compound & space group & system & theory & computed smallest direct gap [eV] \\
\hline
ordered Ga$_{0.5}$In$_{0.5}$P$_{0.5}$Sb$_{0.5}$ & R3m & (11-20) surface plane, 6.4 Å thick film & PBE & 0.569 \\
ordered Ge$_{0.5}$Si$_{0.5}$O$_{2}$ & P2$_{1}$/c & (010) surface plane, 8.7 Å thick film & PBE0@PBE & 5.548 \\